Computed values

1. dissociative electron attachment to gas-phase Al(SiH₃)Cl producing AlCl⁻ and SiH₃: r²SCAN-D4//ωB97X-D3(BJ) (remark: not checked against measurements) E_th (thermochemical, 0 K) 0.87 eV
2. amorphous phase of In-Ga-Zn-O with 1:2:1 cation stoichiometry, Ga atom (bonded to 4 O; 2.55 Å from the defect) (the higher in coupling of 2 such) at interstitial H (charge +1; as a hydroxyl; nearest metals Ga at 2.5 Å, Ga at 2.5 Å, In at 2.6 Å, Ga at 2.9 Å and Ga at 3.3 Å): r²SCAN (remark: such values missed their lab check; a learned potential made the glass) quadrupole interaction constant C_Q of the ⁷¹Ga nucleus 21.9 MHz, asymmetry parameter η of the electric field gradient tensor 0.48
3. SiO₂ film on the Si(001) substrate, Si atom (bonded to 4 O at 1.60 to 1.62 Å; 5.6 Å into the amorphous SiO2 from the interface) (the higher in binding energy of 2 such) in a stack: HSE06 ΔSCF (remark: atoms' shifts narrowly missed their lab check; one small model of the interface; the frozen core made Si's shifts 12% too large in test molecules; includes this model's interface dipole) Si 2p XPS peak shift towards higher binding energy from the average position inside the elemental silicon 4.11 eV
4. clean (110)-oriented NiAl surface, O atom (bonded to N, and to Al of the surface) of intact adsorbed NO, θ = 1.08 nm⁻²: r²SCAN ΔSCF on r²SCAN+rVV10 geometries (remark: not checked against measurements) oxygen 1s core-electron binding energy shift (ΔCEBE) from O bonded to 2 H in gaseous H₂O, after addition of the work function of the surface without adsorbate -4.47 eV, O 1s binding-energy shift excluding final-state relaxation, with the pre-adsorption surface work function added (reference: O bonded to 2 H in gas-phase H₂O) 1.36 eV, screening contribution ΔE_scr to the O 1s XPS shift from O with 2 H nearest neighbours in H₂O vapour, after adding the surface's pre-adsorption work function -5.83 eV
5. the gas-phase reaction ZnH(NEt2) → ZnH + NEt2: CCSD(T)//PBE0-D3(BJ) (remark: not checked against measurements) bond dissociation energy at 298 K (as an enthalpy) 325.9 kJ/mol
6. β-Si₃N₄(0001) functionalized with NH₂ at 6.0/nm² and NH at 6.0/nm², band of the Mo-F stretch of F bonded to Mo (2 modes per cell) at the reacting site after the step N-MoF5* + N2H4 → N-MoF4(NHNH2)* + HF (earlier: MoF6 binds at N-H and loses F as HF; one surface proton had also moved), slab model with a cell area of 1.5 nm²: rev-vdW-DF2 (remark: such values missed their lab check in r2SCAN+rVV10; the product may have lower forms; less sure, as it couples to atoms that were held) intensity-weighted average harmonic wavenumber 530 1/cm
7. wurtzite Al0.75Sc0.25N with Mg on 2.08% of the cation sites and Si on 2.08% of the cation sites, stress-free, one quasi-random Al34Sc12SiMgN48 cell: r²SCAN (remark: not checked against measurements) a-axis length 3.222 Å, c-axis length 5.020 Å
8. the reaction SiHN(C(CH3)(NCH3))(CH3)* → Me-amd* + SiH* on Si-terminated MnP-type RhSi(011) (axes b < a < c), Me-amd: N,N'-dimethylacetamidinate: r²SCAN+rVV10//rev-vdW-DF2 (remark: not checked against measurements) reaction energy with each species adsorbed separately 0.42 eV